Simulation summary

According to r2SCAN, orthorhombic AgCu2BiSe4 [Fmm2, No. 42] has a density of states within about 0.4 eV of the Fermi energy of 0.575 states/eV per atom.
According to HSE06, PtNiCuRu [Imm2] (remark: doubtful) has a density of states within about 0.4 eV of the Fermi energy of 0.799 states/eV per atom.
At the rev-vdW-DF2 level, Cu3Au-type TaIr3 shows a density of states within about 0.4 eV of the Fermi energy of 0.415 states/eV per atom.
At the r2SCAN level, cubic CaLaAuCu [F-43m, No. 216] shows a density of states within about 0.4 eV of the Fermi energy of 0.651 states/eV per atom.
At the PBEsol level, Sb substituting for Se in Cu3AsSe4 [I-42m] (1 in 16) shows a density of states within about 0.4 eV of the Fermi energy of 0.400 states/eV per atom.
At the PBEsol level, neutral V_{Pd} in rhombohedral SrCa8Pd6 [R-3, No. 148] (30-atom host supercell) shows a density of states within about 0.4 eV of the Fermi energy of 0.483 states/eV per atom.
According to r2SCAN+SOC, In2BiSe4 [Imma] has a density of states within about 0.4 eV of the Fermi energy of 0.311 states/eV per atom.
According to LDA, Ni5As2 [Ibam] has a density of states within about 0.4 eV of the Fermi energy of 0.686 states/eV per atom.
At the rev-vdW-DF2 level, Rh_{Fe} in orthorhombic FeB [Cmcm, No. 63] (site fraction 1/12) shows a density of states within about 0.4 eV of the Fermi energy of 0.791 states/eV per atom, a spin polarisation in the vicinity of the Fermi level of -52.18 %, a total spin moment ms of the cell of 11.82 μ_B and a largest single-site spin moment (m_max) of 1.321 μ_B.
According to PBEsol, tetragonal Pd4AuZn5 [P4/mmm, No. 123] has a density of states within about 0.4 eV of the Fermi energy of 0.265 states/eV per atom.
At the r2SCAN level, a vanadium-on-Nb substitution in A15 Nb3Au (4.17% V substitution) shows a density of states within about 0.4 eV of the Fermi energy of 1.084 states/eV per atom, a spin polarisation in the vicinity of the Fermi level of 5.55 %, a total spin moment ms of the cell of 6.212 μ_B and a largest single-site spin moment (m_max) of 1.548 μ_B.
According to MS-PBEl, rhombohedral Ni3Cu3Al2 [R3m, No. 160] has a density of states within about 0.4 eV of the Fermi energy of 0.530 states/eV per atom.
At the r2SCAN+SOC level, orthorhombic Ag2ClF2 [Fddd, No. 70] shows a density of states within about 0.4 eV of the Fermi energy of 0.499 states/eV per atom.
At the PBEsol level, a neutral Li-on-Sb antisite in Li2PdSb [F-43m] (32-atom cell) shows a density of states within about 0.4 eV of the Fermi energy of 0.308 states/eV per atom.
At the r2SCAN+rVV10 level, Fe_{Cu} in trigonal Mg6Pd2Cu [P-3m1, No. 164] (site fraction 1/4) shows a density of states within about 0.4 eV of the Fermi energy of 0.350 states/eV per atom, a spin polarisation in the vicinity of the Fermi level of -9.44 %, a total spin moment ms of the cell of 2.747 μ_B and a largest single-site spin moment (m_max) of 2.960 μ_B.
According to r2SCAN+SOC, rhombohedral LaYSbBi [R3m, No. 160] has a density of states within about 0.4 eV of the Fermi energy of 0.160 states/eV per atom.
According to r2SCAN, Si_{In} in NaCl-type InAs (6.25% Si substitution) (remark: doubtful: the k-mesh, or the interpolation on it, may be too coarse) has a density of states within about 0.4 eV of the Fermi energy of 0.498 states/eV per atom.
According to HISS, monoclinic Fe8Al2Si [C2/m, No. 12] has a density of states within about 0.4 eV of the Fermi energy of 0.264 states/eV per atom, a spin polarisation in the vicinity of the Fermi level of -17.98 % and a largest single-site spin moment (m_max) of 2.932 μ_B.
At the r2SCAN level, TaB [P21/m] shows a density of states within about 0.4 eV of the Fermi energy of 0.206 states/eV per atom.
At the HSE06 level, Ta6Co7 mu phase shows a density of states within about 0.4 eV of the Fermi energy of 0.645 states/eV per atom.
According to HSE06, neutral Y_{Pt} in tetragonal Y2Pt2Bi [P4/mbm, No. 127] (30-atom host supercell) (remark: doubtful) has a density of states within about 0.4 eV of the Fermi energy of 0.378 states/eV per atom.
According to LDA, trigonal Rh5Co8Ni3 [P3m1, No. 156] has a density of states within about 0.4 eV of the Fermi energy of 1.296 states/eV per atom, a spin polarisation in the vicinity of the Fermi level of -20.72 % and a largest single-site spin moment (m_max) of 1.731 μ_B.
According to rev-vdW-DF2, cubic WAl12 [Im-3, No. 204] (remark: doubtful) has a density of states within about 0.4 eV of the Fermi energy of 0.321 states/eV per atom.
At the HSEsol level, W2Co2Cu3Ni [Fmmm] (remark: doubtful: it relaxed to a cell whose proportions differ from the given one's by over 8%) shows a density of states within about 0.4 eV of the Fermi energy of 0.591 states/eV per atom.